DFT results

Within rVV10, xenon in Fm-3m, cubic is found to have a volume per atom of 54.4 A^3/atom.
InSbSe2 in C2/c was studied in DFT-r2SCAN, where its volume per atom equals 27.6 A^3/atom.